Calculated properties

| Compound | Case | Theory | Remark | Shift in the hafnium 4f binding energy from its average in the interior of the monoclinic HfO2 in the structure without the defect [eV] |
|---|---|---|---|---|
| monoclinic HfO2(001) slab supported on non-crystalline SiO2 | Hf atom (bonded to 7 O at 2.02 to 2.31 Å; 6.5 Å from the defect's centre; 4.1 Å into the monoclinic HfO2 from the interface) at interstitial H (charge +1; 0.2 Å into the monoclinic HfO2 from the interface) in a stack | HSE06 ΔSCF | atoms' shifts narrowly missed their lab check; one small model of the interface; the frozen core made Hf's shifts 21% too large in test molecules | 0.10 |